First-principles data

Calculations on CsAg2CeCl6 (#146) with MACE-MPA-0 (machine-learned potential) yield a bulk modulus K of 19 GPa. Calculations on MgNbPd6 (#123) with PET-OMAD-S (machine-learned potential) yield a bulk modulus K of 167 GPa. Calculations on MgHgS2 (#26) with PET-OMAD-S (machine-learned potential) yield a bulk modulus K of 57 GPa. Calculations on Bi2S2Se (#166) with rev-vdW-DF2 yield a bulk modulus K of 38 GPa. Calculations on MgLaNi2Bi2 (#164) with PBEsol yield a bulk modulus K of 83 GPa. With PBEsol, we obtain for La2PdGa (Amm2) a bulk modulus K of 62 GPa. With LDA, we obtain for NaLi3O2 (#224) a bulk modulus K of 79 GPa. Calculations on CaSeO4 (#141) with PET-OMAD-S (machine-learned potential) yield a bulk modulus K of 71 GPa. With PBEsol, we obtain for CsLiZrF6 (#149) a bulk modulus K of 23 GPa. Calculations on In2Al2As3Sb (#160) with PET-OMat-S (machine-learned potential) yield a bulk modulus K of 51 GPa. Calculations on NaCuAl2Se4 (I-4) with LC-ωPBE yield a bulk modulus K of 57 GPa. With Stillinger-Weber (force field), we obtain for Hg3Cd5S5Se3 (#156) a bulk modulus K of 59 GPa. Calculations on PdSe2Br2Cl4 (#2) with rVV10 yield a bulk modulus K of 15 GPa. With PBEsol, we obtain for Na2TlGaSe6 (#8) a bulk modulus K of 20 GPa. Calculations on FeGaSi (#216) with HSE06 yield a bulk modulus K of 158 GPa. With PET-MAD-S 1.6 (machine-learned potential), we obtain for Zn4CdS2Te3 (#8) a bulk modulus K of 53 GPa.